Q: What does DFT (PBEsol) give for the (100) face of CoB (cobalt boride) (Pnma) (10.2 Å slab) (remark: doubtful)?
A: The density of states within about 0.2 eV of the Fermi level is 0.573 states/eV per atom.

Task: estimate the DFT (PBEsol) result for the (100) face of MoFeP (molybdenum iron phosphide) (Pnma) (5.9 Å slab) (remark: doubtful).
Answer: density of states within about 0.2 eV of the Fermi level 1.465 states/eV per atom

Q: What does DFT-LDA give for tetragonal Al3Zr(100) (8.0 Å slab)?
A: The density of states within about 0.2 eV of the Fermi level is 0.551 states/eV per atom.

Q: What does SCC-DFTB (tight binding) give for 3C-Ag(001) (12.2 Å slab)?
A: The density of states within about 0.2 eV of the Fermi level is 0.321 states/eV per atom.

Task: estimate the DFT (PBE) result for the (100) face of ZrCoH3 (zirconium cobalt hydride) (Cmcm) (5.3 Å slab).
Answer: density of states within about 0.2 eV of the Fermi level 0.447 states/eV per atom, spin polarisation near the Fermi level 6.30 % and largest spin moment on one atom 0.978 μB

Q: What does rev-vdW-DF2 give for a sheet of FeOCl (Pmmn) (1 layer) (remark: not the ground state)?
A: The density of states within about 0.2 eV of the Fermi level is 1.026 states/eV per atom, the spin polarisation near the Fermi level is -46.38 % and the largest spin moment on one atom is 3.361 μB.

Task: estimate the DFT (PBEsol) result for the (10-10) face of Hf2ZrC3 (hafnium zirconium carbide) (P-3m1) (8.5 Å slab).
Answer: density of states within about 0.2 eV of the Fermi level 0.631 states/eV per atom

Task: estimate the DFT (PBEsol) result for δ-WN(11-20) (7.1 Å slab).
Answer: density of states within about 0.2 eV of the Fermi level 0.631 states/eV per atom